## Si–O bond cleavage in Si(OH)3-OSi(OH)3 (a cluster model of SiO2) by OH⁻ in aqueous solution, no further explicit waters, etchant at 1 mol/L, associative path
r²SCAN-D4/SMD//B3LYP-D4 results
remark: this method missed its lab check; with so few waters the separated reactants lie too high, so the etchant seems too reactive
ΔG‡(25 °C, largest rise from reactants or any earlier minimum): 40.4 kJ/mol
log10 of the per-bond transition state theory rate in s⁻¹ at 25 °C in 1 M etchant: 5.7

## Zr silicate Zr-O scission by HF2⁻ (Zr(OH)3-OSi(OH)3 cluster, aqueous phase), extra explicit waters: 3, etchant: 1 M, path: new group binds to the metal first
ωB97M-V/C-PCM//B3LYP-D4 results
remark: this method missed its lab check; the metal has fewer neighbors than in many solids, so may react far more easily than its film; the metal may hold too few waters; ωB97M-V's barriers on metals are below measured ones; forms with a further bridge, which can be much lower, were left out
ΔG‡(25 °C, largest rise from reactants or any earlier minimum): 64.2 kJ/mol
log10 of the per-bond transition state theory rate in s⁻¹ at 25 °C in 1 M etchant: 1.5

## F⁻-mediated splitting of SiF3-GeH3 (SiGe model cluster) at its Si–Ge bond under aqueous conditions, 3 extra explicit H2O, [etchant] = 1 M, associative alternative to the lowest pathway found
ωB97M-V/C-PCM//B3LYP-D4 results
remark: this method missed its lab check; rough, as a constrained structure stands in for a saddle; ωB97M-V's barriers for Ge and SiGe are far above those from measured etch rates
ΔG‡(25 °C, largest rise from reactants or any earlier minimum): 58.5 kJ/mol

## H2O2-mediated oxidation of the SiGe model compound SiH2(GeH3)–H at the Si–H bond in water, with 3 extra water molecules treated explicitly, 1 mol L⁻¹ etchant, oxidation via a multistep mechanism
LC-ωPBE-D3(BJ)/SMD//B3LYP-D4 results
remark: this method missed its lab check
ΔG‡(25 °C, largest rise from reactants or any earlier minimum): 160.8 kJ/mol
log10 of the per-bond transition state theory rate in s⁻¹ at 25 °C in 1 M etchant: -15.4

## Si–C bond cleavage in the SiC or SiCO cluster model Si(OH)3-CH2SiH3 by HF in aqueous solution, plus 3 explicit H2O, etchant conc. 1 M, proceeding directly with no adduct on a path other than the lowest found
r²SCAN-D4/SMD//B3LYP-D4 results
remark: this method missed its lab check
ΔG‡(25 °C, largest rise from reactants or any earlier minimum): 151.0 kJ/mol

## Si–Si bond breaking by HF attack on Si(OH)3-SiH3 in water (cluster model for Si), plus 3 explicit H2O, etchant conc. 1 M, proceeding associatively
DLPNO-CCSD(T)/CBS//B3LYP-D4 plus ωB97M-V/SMD solvation results
remark: this method missed its lab check
ΔG‡(25 °C, largest rise from reactants or any earlier minimum): 82.6 kJ/mol
log10 of the per-bond transition state theory rate in s⁻¹ at 25 °C in 1 M etchant: -1.7

## aqueous cleavage of the Sn-O bond of Sn(CH3)(OH)2-OSn(OH)2CH3 (a cluster model of a tin-oxo resist) by Cl⁻, extra explicit waters: 3, etchant: 1 M, path: new group binds to the metal first
ωB97M-V/SMD//B3LYP-D4 results
remark: this method missed its lab check; the metal has fewer neighbors than in many solids, so may react far more easily than its film; the metal may hold too few waters; ωB97M-V's barriers on metals are below measured ones; forms with a further bridge, which can be much lower, were left out
ΔG‡(25 °C, largest rise from reactants or any earlier minimum): 32.3 kJ/mol
log10 of the per-bond transition state theory rate in s⁻¹ at 25 °C in 1 M etchant: 7.1

## aqueous peracetic acid oxidation of the Ge-Si bond in a Ge(OSiH3)(SiH3)2-SiH3 cluster representing SiGe with a native oxide layer, with 3 extra water molecules treated explicitly, 1 mol L⁻¹ etchant, oxidation via a multistep mechanism
PBE0-D3(BJ)/SMD//B3LYP-D4 results
remark: this method missed its lab check; ωB97M-V's barriers for Ge and SiGe are far above those from measured etch rates
ΔG‡(25 °C, largest rise from reactants or any earlier minimum): 78.4 kJ/mol
log10 of the per-bond transition state theory rate in s⁻¹ at 25 °C in 1 M etchant: -0.9

## HCl attack on an In(OH)F(H2O)-OIn(OH)2(H2O) cluster representing In2O3 with In–O bond rupture in aqueous medium, microsolvated by 3 additional waters, etchant at 1 mol L⁻¹ with its components already associated, alternative to the lowest-energy path found, new group first adds to the metal
ωB97M-V/C-PCM//B3LYP-D4 results
remark: this method missed its lab check; the metal has fewer neighbors than in many solids, so may react far more easily than its film; the metal may hold too few waters; ωB97M-V's barriers on metals are below measured ones; forms with a further bridge, which can be much lower, were left out
ΔG‡(25 °C, largest rise from reactants or any earlier minimum): 60.5 kJ/mol

## the aqueous cleavage of the Si-P bond of SiH2(OH)-PH2 (a cluster model of phosphorus-doped silicon) by HF, 3 further explicit waters, etchant at 1 mol/L, associative path
r²SCAN-D4/SMD//B3LYP-D4 results
remark: this method missed its lab check
ΔG‡(25 °C, largest rise from reactants or any earlier minimum): 47.0 kJ/mol
log10 of the per-bond transition state theory rate in s⁻¹ at 25 °C in 1 M etchant: 4.6

## the aqueous cleavage of the Si-Si bond of Si(OH)3-SiH3 (a cluster model of silicon) by HCl, 3 further explicit waters, etchant at 1 mol/L, its parts already together, direct path with no adduct
DLPNO-CCSD(T)/CBS//B3LYP-D4 plus ωB97M-V/SMD solvation results
remark: this method missed its lab check
ΔG‡(25 °C, largest rise from reactants or any earlier minimum): 129.8 kJ/mol
log10 k (Eyring, per bond, k in s⁻¹, 25 °C, 1 M preassociated etchant): -9.9

## hydrolysis of the Si–C bond of SiF3-CH3 (a low-k organosilicate cluster model) in aqueous solution, 3 additional explicit water molecules, pure water, associative mechanism
ωB97M-V/C-PCM//B3LYP-D4 results
remark: this method missed its lab check
ΔG‡(25 °C, largest rise from reactants or any earlier minimum): 161.5 kJ/mol
log10 of the Eyring rate constant per bond (s⁻¹) in pure water at 25 °C: -15.5

## the aqueous cleavage of the Si-Ge bond of SiH2(OH)-Ge(GeH3)3 (a cluster model of SiGe) by HF2⁻, 3 further explicit waters, etchant at 1 mol/L, associative path
LC-ωPBE-D3(BJ)/SMD//B3LYP-D4 results
remark: this method missed its lab check; ωB97M-V's barriers for Ge and SiGe are far above those from measured etch rates
ΔG‡(25 °C, largest rise from reactants or any earlier minimum): 61.2 kJ/mol
log10 of the per-bond transition state theory rate in s⁻¹ at 25 °C in 1 M etchant: 2.1

## the aqueous cleavage of the Si-O bond of Si(OSiH3)2F-OSiH3 (a cluster model of SiO2) by HF with acetic acid, 3 further explicit waters, etchant at 1 mol/L, its parts already together, associative path
ωB97M-V/C-PCM//B3LYP-D4 results
remark: this method missed its lab check
ΔG‡(25 °C, largest rise from reactants or any earlier minimum): 58.2 kJ/mol
log10 k (Eyring, per bond, k in s⁻¹, 25 °C, 1 M preassociated etchant): 2.6

## aqueous oxidation of the Si-C bond of Si(OH)3-CH3 (a cluster model of a low-k organosilicate) by peracetic acid, with 3 extra water molecules treated explicitly, 1 mol L⁻¹ etchant, oxidation via a multistep mechanism
PBE0-D3(BJ)/SMD//B3LYP-D4 results
remark: this method missed its lab check
ΔG‡(25 °C, largest rise from reactants or any earlier minimum): 136.6 kJ/mol
log10 of the per-bond transition state theory rate in s⁻¹ at 25 °C in 1 M etchant: -11.1

## aqueous-phase peracetic acid oxidation of the Ge-Si bond in a Ge(GeH3)2(OH)-SiH3 cluster representing SiGe, with 3 extra water molecules treated explicitly, 1 mol L⁻¹ etchant, oxidation via a multistep mechanism
LC-ωPBE-D3(BJ)/SMD//B3LYP-D4 results
remark: this method missed its lab check; the vibrations don't confirm a saddle; ωB97M-V's barriers for Ge and SiGe are far above those from measured etch rates
ΔG‡(25 °C, largest rise from reactants or any earlier minimum): 87.3 kJ/mol
log10 of the per-bond transition state theory rate in s⁻¹ at 25 °C in 1 M etchant: -2.5